First-principles data

Q: What does DFT (r2SCAN) give for a (110) slab of chalcopyrite zinc tin nitride (8.4-Å-thick slab)?
A: The surface energy per unit area is 1.70 J/m2.